disordered RuO2 layer on Ru(0001), with 3.8 OH per nm² (a model of ruthenium's native oxide), reaction [C4H11O3P]* + Ru(tmm)(CO)3 → [C4H11O3P]Ru(tmm)(CO)2* + CO (Ru(tmm)(CO)3 = tricarbonyl(trimethylenemethane)ruthenium) at a full inhibitor layer of butylphosphonic acid (bound by BuPO3H2 + OH* → PC4H10O3* + H2O; 3.8 per nm²), 1.57 nm² cell by rev-vdW-DF2//r2SCAN+rVV10 (remark: not checked against measurements; its electronic state is in doubt; one patch of a glass that a learned potential made) → transition-state energy (relative to the separated reactants) 1.44 eV, activation barrier (from the adsorbed state) 2.02 eV, reaction energy (from the separated reactants to the adsorbed products) 0.82 eV, reaction energy (from the separated reactants to the separated products) 1.16 eV
clean Cu(111), reaction [C6H6N]* + SiH3(NSi2H6) → NSi2H6* + [C6H6N]SiH3 at a full inhibitor layer of aniline (bound by aniline → C6H6N* + ½ H2; 5.4 per nm²), 1.48 nm² cell by r2SCAN+rVV10 (remark: not checked against measurements; a surface atom is drawn up, over an unknown barrier; an inhibitor lifts off the surface, over an unknown barrier; from a constrained structure, not a true saddle) → transition-state energy (relative to the separated reactants) 2.43 eV, activation barrier (from the adsorbed state) 2.75 eV